DFT results

compound	case	theory	remark	product-state energy referenced to the isolated neutral passivated defect and gaseous H2O [eV]
Ga dangling-bond centre with two As and one O neighbours near the interface of Al2O3 and cation-terminated In0.5Ga0.5As(001)	0.5 Å into the In0.5Ga0.5As from interface 1, the upper cation-terminated (001) face of In0.5Ga0.5As against Al2O3, total charge 0, reaction: Ga-H + H2O → Ga-OH + H2	RPBE	one path at one site in one model; the products have a lower arrangement; not checked against measurements	0.20